formula; case; theory; remark; BE(Ga 2p3/2) relative to E_vac of the surface prior to adsorption (single-line experimental calibration) [eV]
bare (010) β-Ga2O3; "surface Ga atom (bonded to 3 O, and to N of the adsorbate; level with the adsorbate-free surface's top heavy atom) beside intact adsorbed SiMe3(NMe2), adsorbed at an areal density of 0.73/nm²"; PBEsol ΔSCF on r2SCAN+rVV10 geometries; "its lab check passed, but had no case like this; the surface is metastable, as it has a lower form; its calibration, in a metal, may not carry over"; 1122.76